Simulation summary

[HSE] O_i point defect near the interface of a-Al2O3 on a-SiO2, 2.7 Å from interface 1 in a-Al2O3, coordinated by 1 Al and 1 Si in the 0 charge state and by 3 Al in the -2 charge state (remark: one site in one model; a metastable level; the defect moves or rebonds away from this site; its depth differs with its charge; this method missed its lab check): transition level above valence band of amorphous Al2O3 (0/-1) = 2.01 eV, transition level below conduction band of amorphous Al2O3 (0/-1) = 3.43 eV, transition level above valence band of amorphous SiO2 (0/-1) = 2.53 eV, transition level below conduction band of amorphous SiO2 (0/-1) = 4.94 eV